Computed values

Rb6Au4BrCl [I4/mmm, tetragonal]; PBEsol (remark: doubtful); static dielectric constant 9
InNbO4 (indium orthoniobate) [Cmcm, orthorhombic]; r2SCAN; static dielectric constant 8
KCdSbBrCl5 [P1, triclinic]; PBEsol; static dielectric constant 11
Ba2BeN2 [I4/mmm], +1.5% uniaxial strain along [100]; PBEsol+D3(BJ) (remark: doubtful); static dielectric constant 40